DFT results

Formula; System; Method; Remark; Result
fluorinated (-111) facet of m-HfO2 carrying 18.3 F per square nanometre; "ligand transfer F* + Al(CH3)3 → CH3* + AlF(CH3)2, which hands CH3 to a top Hf atom (originally bonded to 5 F and 3 O; already with 1 CH3 in place of as many F), lateral cell area of 1.31 nm²"; rev-vdW-DF2//r2SCAN+rVV10; "not checked against measurements; a surface atom is also pulled from its site; the starting surface has a lower form; the surface is metastable, as it has a lower form"; reaction energy from the separated reactants to the adsorbed products, before desorption -1.44 eV
Ti(0001) with 3.4 Cl/nm² on the terrace; etch step *TiCl2 + *Cl → TiCl3(g) (the Ti is an adatom, and takes Cl from the terrace), lateral cell area of 1.19 nm²; rev-vdW-DF2//r2SCAN+rVV10; "not checked against measurements; its electronic state is in doubt; r2SCAN+rVV10's magnetism here may be an artefact; the open-shell product is less sure"; "reaction energy to the separated products 5.30 eV; energy change on desorption of the gaseous product 4.80 eV; E_des (from the most stable adsorbed form found) 4.95 eV"
cleavage of surface-bound AlCl into adsorbed Al and Cl atoms on the Al-terminated (100) facet of NiAl; -; rev-vdW-DF2; this method puts whole depositions too far uphill; reaction energy with each species adsorbed separately -0.31 eV
reaction CH2CH2CO* + O* → CHCH2CO* + OH* on the Ir(100) surface; -; RPBE//rev-vdW-DF2; not checked against measurements; reaction energy with each species adsorbed separately -0.31 eV